DFT results

With LAK on r²SCAN geometries, we obtain for an O atom (bonded to 2 Ga and 1 Zn; 3.44 Å from the defect) at interstitial H (charge -1; as H on metal; nearest metals In at 1.7 Å, Zn at 3.2 Å, Ga at 3.4 Å, Ga at 3.7 Å and Zn at 3.8 Å) in InGaZnO₄ (amorphous, low density, 4.75 g/cm³) (remark: such values missed their lab check; a learned potential made the glass; usually not the lowest form at this charge) an oxygen-17 quadrupolar coupling C_Q of 4.19 MHz.